First-principles data

DFT (PBE) gives the (010) surface of Li3AuS2 in Ibam (5.6 Å film) (remark: doubtful: it includes the strain energy of another functional's geometry) a surface energy of 0.52 J/m2. PET-OMat-S (machine-learned potential) predicts that an As-for-Se substitution in orthorhombic ordered SnS₁.₅Se₀.₅ in No. 46 (1 in 4) has a substitution energy of 1.43 eV. AM05 gives the B1 ZrN (110) surface (6.4 Å film) (remark: doubtful: it includes the strain energy of another functional's geometry) a surface energy of 2.98 J/m2. DFT-LDA predicts that a two-dimensional crystal of delta-GaSe (2 layers) has a cleavage energy of 0.14 J/m2.